First-principles data

formula	space group	functional	average QTAIM charge of Cs [e]	average QTAIM charge of Sb [e]	average QTAIM charge of F [e]
CsSbF$_{4}$	Pbam	r²SCAN	0.94	2.19	-0.78